Simulation summary

Within r²SCAN+rVV10, monoclinic Na2H2P2O6·6H2O [C2/c, #15] is found to have an electron effective mass m* of 0.81 m_e.